YInS₃ in P2₁2₁2₁, element: In by r2SCAN, harmonic → square root of the one-axis MSD of indium atoms at 298 K calculated with the r²SCAN functional 0.1007 angstrom